Calculations on an O atom (of a hydroxyl; neighbours In at 2.15 Å (which has 6 O), In at 2.19 Å (6 O), In at 2.48 Å (6 O); H at 0.964 Å; 0.96 Å from the defect) at interstitial H (charge +1; as a hydroxyl; nearest metals In at 2.6 Å, Zn at 2.7 Å, In at 2.8 Å, Ga at 3.0 Å and In at 3.1 Å) in amorphous InGaZnO4 of low density (5.53 g/cm³) (1 eV broadening, energy scale calibrated to ZnO's measured peak) with r2SCAN with half a core hole (remark: such values missed their lab check; a learned potential made the glass) yield an onset of the O K-edge absorption (where the cross-section reaches 0.25 Mb) of 533.47 eV, a centroid of the O K-edge absorption (over 528 to 548 eV) of 540.13 eV, a peak energy of the O K-edge absorption (1st of 3 peaks) of 535.2 eV, a peak energy of the O K-edge absorption (2nd of 3 peaks) of 541.4 eV and a peak energy of the O K-edge absorption (3rd of 3 peaks) of 545.9 eV.